With RPBE//r2SCAN+rVV10, we obtain for the etch step *InF + HF(g) → *InF-F + H (on 1 P), where F is shared with In (HF splitting its H-F bond; once the site has reacted with 1 HF) on bare InP(110) (1.47 nm² cell) (remark: not checked against measurements) an adsorption energy before reaction (negative if bound) of -0.68 eV and a reaction energy (from the separated reactants to the product) of -0.30 eV.
With PBE0-D3(BJ)/SMD//B3LYP-D4, we obtain for the wet-etch step in which aqueous F⁻ breaks the Sc-N bond of the ScN cluster model ScCl<sub>2</sub>(H<sub>2</sub>O)-NHSc(OH)<sub>2</sub>(H<sub>2</sub>O) (3 further explicit waters, etchant at 1 mol/L, a path on which the metal first binds the new group) (remark: this method missed its lab check; the change with temperature is unreliable; the metal has fewer neighbors than in many solids, so may react far more easily than its film; the metal may hold too few waters; ωB97M-V's barriers on metals are below measured ones; forms with a further bridge, which can be much lower, were left out) a log10 of the Eyring rate per bond in s⁻¹ (80 °C, 1 mol/L of etchant) of 4.5.
With r2SCAN+rVV10, we obtain for the reaction PH3(g) + Cl* → PH2* + HCl(g) (exchange with a surface group; the two bonds swap partners) at a surface Ge atom on chlorine-passivated germanium (110) surface (1.36 nm² cell) (remark: not checked against measurements; includes the strain of a crowded layer) an activation barrier (from the adsorbed state) of 2.11 eV, a transition-state energy (relative to the separated reactants) of 1.90 eV, a reverse barrier (from the adsorbed products) of 2.05 eV and an overall barrier (largest rise from any state to a later one, desorption included) of 2.11 eV.
Calculations on a surface N atom (bonded to 3 Si; 2.0 Å below the adsorbate-free surface's top heavy atom; one of 3 alike) beside intact adsorbed HNMe2 on bare (10-10)-oriented β-Si<sub>3</sub>N<sub>4</sub> surface (coverage 0.76 per nm²) with r2SCAN+rVV10 (remark: a bond of the surface opens) yield a shortest bond length N-Si of 1.75 Å and a longest bond length N-Si of 1.77 Å.
Calculations on a C dangling bond (backed by three Si, a C adatom over a second-layer C) with added Cl near the interface of SiO2 on the polar faces of 4H-SiC (0.4 Å into the amorphous SiO2 from interface 1, the Si face, (0001), of 4H-SiC against SiO2) with r2SCAN (remark: one site in one model; the site was built around H, so may be tight; a lower structure may be missing; not checked against measurements) yield a binding energy (positive if bound) relative to a free Cl atom (charge 0 before and after) of 2.87 eV, a binding energy (positive if bound) relative to a free Cl atom (Fermi level at mid-gap of 4H-SiC) of 2.17 eV and a binding energy (positive if bound) relative to a free Cl atom (Fermi level at the CBM of 4H-SiC) of 2.87 eV.
Calculations on the etch step *AlCl + HCl(g) → *AlCl-Cl + H (on 1 Cl) (HCl splitting its H-Cl bond; once the site has reacted with 1 HCl) on bare amorphous Al2O3 (at a site with one Al that starts bonded to O at 1.71, O at 1.79, O at 1.82 and Cl at 2.11 Å, 1.11 nm² cell) with HSE06-D3(BJ)//r2SCAN+rVV10 (remark: not checked against measurements; one patch of a glass that a learned potential made) yield an adsorption energy before reaction (negative if bound) of -0.56 eV.
Calculations on an O atom (bonded to 2 In and 2 Ga; to 2 In and 1 Ga without the defect; 2.50 Å from the defect) at an O vacancy holding one H (charge -1; as H on metal; the missing O was bonded to 1 In, 1 Ga and 1 Zn; nearest metals In at 1.9 Å, Ga at 2.0 Å, Zn at 2.4 Å, In at 2.5 Å and Ga at 3.0 Å) in amorphous phase of In-Ga-Zn-O with 3:2:1 cation stoichiometry with r2SCAN (remark: such values missed their lab check; a learned potential made the glass; it may ionize in a larger cell; metals trap two of the electrons, and in HSE06 such forms are almost never as stable as charge +1; includes a lasting rearrangement of the glass) yield a quadrupole coupling C_Q of ¹⁷O of -1.81 MHz and a field-gradient asymmetry η of 0.17.
Calculations on a single Ta adatom on 1.5% biaxially tensile-strained Co(0001) with r2SCAN+rVV10 (remark: this method missed its lab check on metal adatoms) yield an adsorption energy from the free atom (negative if bound) of -6.545 eV.